Crystal & Case & Method & Remark & Transition-state energy (relative to the separated reactants) [eV] & Activation barrier (from the adsorbed state) [eV] & Shift of the transition-state energy by the inhibitor (inhibited less uninhibited surface, each at its best site) [eV] & Reaction energy (from the separated reactants to the adsorbed products) [eV] & Reaction energy (from the separated reactants to the separated products) [eV] \\
\hline
amorphous SiO$_2$ surface bearing 4.1 OH groups per nm² & reaction O-H* + HfCp2Me2 → O-Hf(C5H5)2Me* + CH4 (HfCp2Me2 = bis(cyclopentadienyl)dimethylhafnium) at a full inhibitor layer of bis(dimethylamino)dimethylsilane (bound by SiMe2(NMe2)2 + H* → SiC4H12N* + C2H7N; 2.1 per nm²), less one molecule per cell,, 1.45 nm² supercell & rev-vdW-DF2//r²SCAN+rVV10 & not checked against measurements; one patch of a glass that a learned potential made; the reference layer relaxed to a lower form; the slab has a lower form & 0.10 & 0.83 & 0.83 & -2.02 & -1.93 \\